DFT results

| Crystal | Case | Theory | Remark | Result |
|---|---|---|---|---|
| near-interface Ge dangling bond with two Si and one Ge back-bonds at SiO<sub>2</sub> on strain-relaxed Si<sub>0.5</sub>Ge<sub>0.5</sub>(001) | 1.4 Å into the Si0.5Ge0.5 from interface 1, total charge 0, reaction: Ge• + HF → Ge-F + H | DFT-r2SCAN | one path at one site in one model; the released atom ends up bonded, not free; not checked against measurements | initial-state energy on the reaction path, measured from the bare neutral dangling bond and isolated HF -0.25 eV; transition-state energy relative to the isolated neutral dangling bond and gas-phase HF 1.46 eV; relative energy of the final state (zero: separated neutral dangling bond and HF gas molecule) 0.26 eV |
| a Si dangling bond (backed by two Si and one O) near the interface of HfO2/SiO2 on Si(001) (model 2) | 0.5 Å into the Si from interface 1, the upper (001) face of Si against SiO2, total charge 0, reaction: Si• + HF → Si-F + H | DFT-HSE06 | one path at one site in one model; the released atom ends up bonded, not free; an end point may not be fully relaxed; the reactants have a lower arrangement; not checked against measurements | initial-state energy on the reaction path, measured from the bare neutral dangling bond and isolated HF -0.19 eV |